Calculated properties

La1 P1 Pd1 [P63/mmc], conduction-band electrons | r2SCAN + SOC (remark: The undoped crystal's own electrons and holes change the coefficient by 10 μV/K or more up to 10²¹ per cm³ at 300 K, up to 10²¹ at 600 K and up to 10²¹ at 900 K, and the second set's often at heavier doping and lower temperature too. Those values hang on the overlap, and on giving electrons and holes the same relaxation time. r2SCAN can close a real gap. HSE06 gives these bands no gap) | Seebeck coefficient S at T = 600 K and doping concentration 1e+18 cm⁻³ -6 μV K⁻¹ | Seebeck coefficient S at T = 600 K and doping concentration 1e+20 cm⁻³ -8 μV K⁻¹
Ca3 La4 O9 [R3], conduction-band electrons | HSE06 + SOC | Seebeck coefficient S at T = 600 K and doping concentration 1e+21 cm⁻³ -23 μV K⁻¹
Al2 Ca3 Si2 [Immm], conduction-band electrons | HSE06 + SOC | Seebeck coefficient S at T = 600 K and doping concentration 1e+19 cm⁻³ 0 μV K⁻¹
K2ZnCr4O14·2H2O [P-1], hole-type charge carriers | HSE06 + SOC (remark: The holes are so heavy that they may hop rather than move in bands, which the calculation assumes) | Seebeck coefficient S at T = 600 K and doping concentration 1e+18 cm⁻³ 796 μV K⁻¹ | Seebeck coefficient S at T = 600 K and doping concentration 1e+19 cm⁻³ 598 μV K⁻¹ | Seebeck coefficient S at T = 600 K and doping concentration 1e+20 cm⁻³ 400 μV K⁻¹ | Seebeck coefficient S at T = 600 K and doping concentration 1e+21 cm⁻³ 205 μV K⁻¹
Ta2NiSe7 [C2/m], electrons | HSE06 + SOC | Seebeck coefficient S at T = 600 K and doping concentration 1e+19 cm⁻³ -3 μV K⁻¹
La1 Nb7 O19 [P321], conduction-band electrons | r2SCAN + SOC | Seebeck coefficient S at T = 600 K and doping concentration 1e+18 cm⁻³ -687 μV K⁻¹ | Seebeck coefficient S at T = 600 K and doping concentration 1e+19 cm⁻³ -488 μV K⁻¹ | Seebeck coefficient S at T = 600 K and doping concentration 1e+20 cm⁻³ -289 μV K⁻¹ | Seebeck coefficient S at T = 600 K and doping concentration 1e+21 cm⁻³ -83 μV K⁻¹
BaCa2Te3 [P-3m1], holes | HSE06 + SOC | Seebeck coefficient S at T = 600 K and doping concentration 1e+21 cm⁻³ 42 μV K⁻¹
alpha-MoGe2, hole-type charge carriers | r2SCAN + SOC (remark: The undoped crystal's own electrons and holes change the coefficient by 10 μV/K or more up to 10²¹ per cm³ at 300 K, up to 10²¹ at 600 K and up to 10²¹ at 900 K, and the second set's often at heavier doping and lower temperature too. Those values, of which some even have their sign reversed, hang on the overlap, and on giving electrons and holes the same relaxation time) | Seebeck coefficient S at T = 600 K and doping concentration 1e+19 cm⁻³ 2 μV K⁻¹
C1 Si1 [P3m1], hole-type charge carriers | HSE06 + SOC | Seebeck coefficient S at T = 600 K and doping concentration 1e+21 cm⁻³ 119 μV K⁻¹
Lu2 O4 Sr1 [Cmcm], hole-type charge carriers | HSE06 + SOC | Seebeck coefficient S at T = 600 K and doping concentration 1e+18 cm⁻³ 748 μV K⁻¹ | Seebeck coefficient S at T = 600 K and doping concentration 1e+19 cm⁻³ 550 μV K⁻¹ | Seebeck coefficient S at T = 600 K and doping concentration 1e+20 cm⁻³ 353 μV K⁻¹ | Seebeck coefficient S at T = 600 K and doping concentration 1e+21 cm⁻³ 168 μV K⁻¹
Ir4 Si5 [P21/m], conduction-band electrons | HSE06 + SOC | Seebeck coefficient S at T = 600 K and doping concentration 1e+21 cm⁻³ -1 μV K⁻¹
Bi4 Pb1 Te7 [P-3m1], conduction-band electrons | r2SCAN + SOC (remark: The undoped crystal's own electrons and holes change the coefficient by 10 μV/K or more up to 10¹⁹ per cm³ at 300 K, up to 10¹⁹ at 600 K and up to 10²⁰ at 900 K, and the second set's often at heavier doping and lower temperature too. Those values, of which some even have their sign reversed, hang on the gap, and on giving electrons and holes the same relaxation time. r2SCAN usually makes a gap too narrow. HSE06 gives these bands a gap of 0.07 eV) | Seebeck coefficient S at T = 600 K and doping concentration 1e+18 cm⁻³ 16 μV K⁻¹ | Seebeck coefficient S at T = 600 K and doping concentration 1e+19 cm⁻³ -38 μV K⁻¹
Ca1 O7 S2 [P-1], conduction-band electrons | r2SCAN + SOC | Seebeck coefficient S at T = 600 K and doping concentration 1e+21 cm⁻³ -35 μV K⁻¹
CaAl2Si2-type BaCd2As2 [P-3m1], electrons | HSE06 + SOC | Seebeck coefficient S at T = 600 K and doping concentration 1e+18 cm⁻³ -431 μV K⁻¹ | Seebeck coefficient S at T = 600 K and doping concentration 1e+19 cm⁻³ -246 μV K⁻¹ | Seebeck coefficient S at T = 600 K and doping concentration 1e+20 cm⁻³ -90 μV K⁻¹
Sn3As2Te2S4 [R-3m], holes | HSE06 + SOC | Seebeck coefficient S at T = 600 K and doping concentration 1e+21 cm⁻³ 65 μV K⁻¹
As2Se3 [P-1], electrons | HSE06 + SOC | Seebeck coefficient S at T = 600 K and doping concentration 1e+21 cm⁻³ -64 μV K⁻¹